DFT results

We ran r2SCAN on HSE06 geometries on a nitrogen substitutional on oxygen (NO) in HfO₂ (space group Pca2₁, orthorhombic) (charge +2, spin 1/2, on the O site with 3 Hf at a mean 2.10 Å, about C1 symmetry, nucleus: Hf with 6 O at 2.05 to 2.20 Å and 1 N at 2.20 Å, 2.2 Å from the atom with the most spin) (remark: the electron may be partly the host's own; the isotropic part lacks core polarization) and found that its ¹⁷⁷Hf Fermi contact hyperfine interaction is -16.1 MHz and its axial part (A∥ − A_iso)/2 of the ¹⁷⁷Hf hyperfine tensor is -0.31 MHz.